Calculated properties

Crystal; Space group; Case; Functional; Remark; Result
Ti2Cu3; I4/mmm; +2.25% shear strain between [001] and [100]; r²SCAN; -; "density of states within about 0.2 eV of the Fermi level 0.537 states/eV per atom; spin polarisation near the Fermi level -18.11 %; largest spin moment on one atom 0.515 μB"
Ca5PdAg4; P4/mmm; -0.5% uniaxial strain along [100]; GGA-PBEsol; -; "density of states within about 0.2 eV of the Fermi level 0.596 states/eV per atom; energy relative to the unstrained cell 0.027 meV/atom; uniaxial stress, positive in tension -0.203 GPa"
Ru5Mo3; P4/mmm; -; r²SCAN; doubtful; density of states within about 0.2 eV of the Fermi level 0.869 states/eV per atom
Ni3AgCu2Sn2; R3m; -; r²SCAN; -; density of states within about 0.2 eV of the Fermi level 0.453 states/eV per atom
Ba2InBi5; I4mm; -3.6% uniaxial strain along [110]; optPBE-vdW; -; density of states within about 0.2 eV of the Fermi level 0.583 states/eV per atom
Ta4N5; I4/m; -3% biaxial strain in the (100) plane, other dimensions held; r²SCAN; -; "density of states within about 0.2 eV of the Fermi level 0.157 states/eV per atom; energy relative to the unstrained cell 57.88 meV/atom; mean in-plane stress, positive in tension -29.36 GPa"
Sn7C; Pm; -; HSE; -; density of states within about 0.2 eV of the Fermi level 0.127 states/eV per atom
Sr2Zn3Ga4Si; P-4m2; -; rSCAN; -; density of states within about 0.2 eV of the Fermi level 0.277 states/eV per atom
TiC; P-6m2; on the lattice of WC; HISS; -; density of states within about 0.2 eV of the Fermi level 0.091 states/eV per atom
Ca3MgSi6; Pm; -; HSE; -; density of states within about 0.2 eV of the Fermi level 0.101 states/eV per atom
TiIrCuIn; F-43m; -; GGA-PBEsol; -; "density of states within about 0.2 eV of the Fermi level 0.855 states/eV per atom; mean Fermi velocity 2.849 10⁵ m/s; shear modulus (Hill average) 32.61 GPa; Young's modulus (Hill average) 92.24 GPa; elastic constant C11 192.5 GPa; elastic constant C12 173.2 GPa"
TaNbSn4; I422; +1.5% biaxial strain in the (110) plane; GGA-PBEsol; -; "density of states within about 0.2 eV of the Fermi level 0.609 states/eV per atom; energy relative to the unstrained cell 7.031 meV/atom; mean in-plane stress, positive in tension 3.309 GPa"